Calculated properties

Calculations on a Si dangling bond (backed by three Si, a centre of the Pb family) near the interface of nitrided SiO2 on Si(110) (0.8 Å into the Si from interface 1) with DFT (r2SCAN) (remark: one site in one model; the same calculation in HSE06 failed its lab check) yield an ε(0/-1) − E_VBM, Si of 0.70 eV.